{"compound": "Fe2Rh6B", "space_group": "Fm-3m", "method": "HSE06 hybrid DFT", "net magnetic moment μ [Bohr magnetons per atom]": 1.09}
{"compound": "Eu5Pd2", "space_group": "C2/c, monoclinic", "method": "GGA-PBEsol", "net magnetic moment μ [Bohr magnetons per atom]": 5.13}
{"compound": "VSCl", "space_group": "C2/m", "system": "sheet, 2 layers", "method": "r2SCAN meta-GGA", "net magnetic moment μ [Bohr magnetons per atom]": 0.67}
{"compound": "FeIr2Ni8 (100)", "space_group": "C2/m, monoclinic", "system": "slab thickness = 12.3 Å", "method": "BLYP", "net magnetic moment μ [Bohr magnetons per atom]": 0.85}
{"compound": "Co4PdPt5Ni2", "space_group": "P1, triclinic", "method": "HSE06 hybrid DFT", "net magnetic moment μ [Bohr magnetons per atom]": 1.04}
{"compound": "Y4Ni2Si3Ge", "space_group": "Cm, monoclinic", "method": "rVV10", "net magnetic moment μ [Bohr magnetons per atom]": 0.10}
{"compound": "A-type Tb2O3", "method": "HSE06 hybrid DFT", "net magnetic moment μ [Bohr magnetons per atom]": 2.40}
{"compound": "Gd2CuO4", "space_group": "I4/mmm", "system": "(100) surface, 7.7 Å film", "method": "HSE06 hybrid DFT", "net magnetic moment μ [Bohr magnetons per atom]": 1.97}
{"compound": "Fe2Al", "space_group": "P-3m1", "system": "(0001) surface, 5.1 Å film", "method": "r2SCAN meta-GGA", "net magnetic moment μ [Bohr magnetons per atom]": 1.76}
{"compound": "MnCrPt6", "space_group": "P4/mmm", "method": "DFT-LDA", "net magnetic moment μ [Bohr magnetons per atom]": 0.82}
{"compound": "CoCu3 (010)", "space_group": "C2/m, monoclinic", "system": "slab thickness = 7.4 Å", "method": "GGA-PBEsol", "net magnetic moment μ [Bohr magnetons per atom]": 0.37}
{"compound": "VIrGa", "space_group": "P-62m", "system": "(10-10) surface, 6.2 Å film", "method": "HSE06 hybrid DFT", "net magnetic moment μ [Bohr magnetons per atom]": 0.61}
{"compound": "LaFe2AlO6", "space_group": "Imm2", "system": "(100) surface, 5.6 Å film", "method": "r2SCAN meta-GGA", "net magnetic moment μ [Bohr magnetons per atom]": 1.00}
{"compound": "Co2Ni3Al2 (100)", "space_group": "C2/m, monoclinic", "system": "slab thickness = 7.5 Å", "method": "GGA-PBEsol", "net magnetic moment μ [Bohr magnetons per atom]": 0.49}
{"compound": "Co3PdFe", "space_group": "Cmcm, orthorhombic", "method": "GGA-PBEsol", "net magnetic moment μ [Bohr magnetons per atom]": 1.58}
{"compound": "MnGe (10-10)", "space_group": "P6/mmm, hexagonal", "system": "slab thickness = 15.9 Å", "method": "HSE06 hybrid DFT", "net magnetic moment μ [Bohr magnetons per atom]": 1.51}
{"compound": "InNiO3", "space_group": "R3c", "method": "r2SCAN meta-GGA", "net magnetic moment μ [Bohr magnetons per atom]": 0.20}
{"compound": "MnRuIr4", "space_group": "P2/m, monoclinic", "method": "TASK", "net magnetic moment μ [Bohr magnetons per atom]": 0.44}
{"compound": "PrCoGe3", "space_group": "I4mm, tetragonal", "method": "HSEsol", "net magnetic moment μ [Bohr magnetons per atom]": 0.41}
{"compound": "CeOBiS2 (100)", "space_group": "P4/nmm, tetragonal", "system": "slab thickness = 8.1 Å", "method": "r2SCAN meta-GGA", "net magnetic moment μ [Bohr magnetons per atom]": 0.13}
{"compound": "Ti3In", "space_group": "Fm-3m, cubic", "method": "GGA-PBEsol", "net magnetic moment μ [Bohr magnetons per atom]": 0.40}
{"compound": "VSn3SSe7", "space_group": "Cm, monoclinic", "system": "two-dimensional crystal, 2 layers thick", "method": "rVV10", "net magnetic moment μ [Bohr magnetons per atom]": 0.04}
{"compound": "W2Co3Pt4", "space_group": "C2/m, monoclinic", "method": "TM", "net magnetic moment μ [Bohr magnetons per atom]": 0.36}
{"compound": "PuI3", "space_group": "Cmcm, orthorhombic", "method": "HSE06+D3(BJ)", "net magnetic moment μ [Bohr magnetons per atom]": 1.25}
{"compound": "TiFe2Co5 (100)", "space_group": "I4/mmm, tetragonal", "system": "slab thickness = 7.7 Å", "method": "r2SCAN meta-GGA", "remark": "doubtful", "net magnetic moment μ [Bohr magnetons per atom]": 1.68}
{"compound": "Cr2Rh3Zn", "space_group": "P4/mmm, tetragonal", "method": "v2-sregTM", "net magnetic moment μ [Bohr magnetons per atom]": 0.90}
{"compound": "VSn4Se10", "space_group": "C2/m, monoclinic", "method": "HSE06+D3(BJ)", "net magnetic moment μ [Bohr magnetons per atom]": 0.07}
{"compound": "BaCoF6 (11-20)", "space_group": "R-3m, rhombohedral", "system": "slab thickness = 3.6 Å", "method": "r2SCAN+rVV10", "net magnetic moment μ [Bohr magnetons per atom]": 0.62}
{"compound": "K2Ni3S4", "space_group": "Fddd", "system": "(010) surface, 5.0 Å film", "method": "GGA-PBEsol", "net magnetic moment μ [Bohr magnetons per atom]": 0.22}
{"compound": "MnGaAl", "space_group": "Amm2, orthorhombic", "method": "HSE06 hybrid DFT", "net magnetic moment μ [Bohr magnetons per atom]": 1.12}
{"compound": "VAu3 (0001)", "space_group": "P6_3/mmc, hexagonal", "system": "slab thickness = 4.6 Å", "method": "GGA-PBEsol", "remark": "not the ground state", "net magnetic moment μ [Bohr magnetons per atom]": 0.69}
{"compound": "FePt4Pd4 (110)", "space_group": "I4/mmm, tetragonal", "system": "slab thickness = 11.6 Å", "method": "r2SCAN meta-GGA", "net magnetic moment μ [Bohr magnetons per atom]": 0.68}